DFT results

| compound | space group | case | functional | computed bandgap energy [eV] | experiment |
|---|---|---|---|---|---|
| AlInNi | F$\bar{4}$3m | - | HISS | 0.00 | - |
| Al$_2$Co$_3$Cu | P4mm | ε$_{biax}$ = +1.5% in the (001) plane | HSE06 | 0.00 | - |
| LaPtSi | Fdd2 | - | HSE06 | 0.00 | LaPtSi (tI12, I41md): band gap 0 eV (a metal, no gap) |
| ordered AlP$_{0.5}$Sb$_{0.5}$ | R3m | [0001] axis strained uniaxially by +1.5% | HSE06 | 0.95 | - |